DFT results

compound, space group, case, method, remark, result
ligand exchange between MoF5 and SiH3N(CH3)2 to give Mo(N(CH3)2)F4 and SiH3F in the gas phase, -, -, r²SCAN-D4//ωB97X-D3(BJ) (ωB97X-V for some structures), not checked against measurements, enthalpy barrier at 298 K with respect to the free reactants on the doublet potential energy surface -67.3 kJ/mol
"Mg/Hf co-doped zinc-blende AlN (12.5% Mg and 12.5% Hf, as fractions of cation sites)", -, "fully relaxed, single Al36Mg6Hf6N48 SQS", HSE06 on r²SCAN+rVV10 geometries, not checked against measurements, "VBM relative to wurtzite, aligned at the anions -0.28 eV; ΔCBM vs. wurtzite, anion alignment -0.67 eV"
low-cristobalite SiO2 (101) facet terminated by single silanols at 4.9/nm², -, "N atom (in C8H17N2Ni; bonded to 2 C and Ni; accepting an H bond from O; one of 2 alike) of the adsorbed product of the step O-H* + Ni(iPr-amd)2 → O-Ni(iPr-amd)* + HiPr-amd (iPr-amd = N,N'-diisopropylacetamidinato), adsorption density 0.61 nm⁻²", HSE06 ΔSCF on r²SCAN+rVV10 geometries, "its lab check passed, but had no case like this; the product may have lower forms", "N 1s binding energy (referenced to the vacuum level of the adsorbate-free surface, calibrated to one measured line) 403.63 eV"
amorphous Al2O3 on amorphous InGaZn4O7, -, O atom (bonded to 1 H at 0.97 Å and 2 Al at 1.83 to 1.91 Å; bonded to the added H; 2.6 Å into the amorphous Al2O3 from the interface) at an O vacancy with added 2 H (charge +2; 1.2 Å into the amorphous Al2O3 from the interface) in a stack, HSE06 ΔSCF, atoms' shifts narrowly missed their lab check; one small model of the interface; includes a wider rearrangement of the stack, O 1s binding energy shift relative to the average inside the defect-free amorphous Al2O3 2.02 eV
diffusion of the interstitial H along the Σ7 (21-30) twin boundary in WC-type TaN, -, -, DFT (PBEsol), not checked against measurements, "migration barrier along [0001] 0.39 eV; migration barrier along [4-510] 1.99 eV; lowest-direction migration energy relative to bulk -1.27 eV; migration barrier in the easiest direction minus the bulk's, plus the segregation energy -2.60 eV"
theta-Al2O3, C2/m, "vacancy of O next to a vacancy of O, charge -1, spin 1/2, on the O site with 3 Al at a mean 1.83 Å and the O site with 3 Al at a mean 1.79 Å, about C1 symmetry, nucleus: Al with 3 O at 1.80 to 1.91 Å, 2.97 Å from the atom with the most spin", DD-PBE0 on HSE06 geometries, -, ²⁷Al quadrupolar coupling constant -9.81 MHz; net spin within the atom's Voronoi cell 0.117 electrons
Al-site-doped AlAs (F-43m) with 3.4×10²⁰ Ge atoms per cm³ (1.56% of that sublattice), -, "periodic dopants in charge state q = 0, undoped lattice parameters from r2SCAN, w/o SOC", r2SCAN meta-GGA, not checked against measurements, "VBM energy of the doped crystal relative to the pristine VBM, after alignment at the host cores -0.009 eV; retained spectral weight at the valence band maximum (VBM) 100 %; projection of the VBM state onto Ge 0.3 %; energy of the minority-spin valence band edge relative to the majority-spin edge 0.004 eV; CBM shift upon doping, with host-core alignment -0.012 eV; unfolded weight at the conduction band edge E_c 100 %"
(111)-oriented Ge slab with each top Ge atom singly terminated by Cl, -, "recoil ejection of GeCl from the surface, single trajectory, recoil energy 5.81 eV, whole GeCl group kicked along the outward surface normal, 3 Ge–Ge bonds to the surface, group's Ge atom 2.16 Å below the topmost atom, 1.25 nm² cell, 0 K", r²SCAN molecular dynamics, -, magnetic moment summed over the atomic spheres of the GeCl at 181.24 fs 0.13 Bohr magnetons; magnetic moment summed over the atomic spheres of the GeCl at 221.42 fs 0.21 Bohr magnetons; magnetic moment summed over the atomic spheres of the GeCl at 261.61 fs 0.25 Bohr magnetons